Calculated properties

1. V_O + NH complex near the a-HfO2/a-InGaZn4O7 interface, in the amorphous HfO2, 0.2 Å away from interface 1: HISS (remark: one site in one model; the passivant doesn't stay bonded at the defect; includes a wider rearrangement of the stack; the same calculation in HSE06 missed its lab check) (+4/+3) charge transition level above the a-InGaZn4O7 VBM 1.45 eV